Compound, Functional, "Highest vibration at Γ, with the longitudinal shift [cm⁻¹]", Static birefringence
CrVO4-type iron vanadate, "r2SCAN+U, with HSE06's ε∞", 1014, 0.51